Simulation summary

ordered Mo<sub>0.75</sub>W<sub>0.25</sub>Te<sub>2</sub> (Imm2), -1.6% uniaxial strain along [100]
functional: r2SCAN+rVV10
computed E<sub>g</sub>^dir: 1.037 eV

Mo<sub>3</sub>Sb (Pm-3n), +1% biaxial strain in the (001) plane
functional: PBEsol
V/N: 16.4 Å³/atom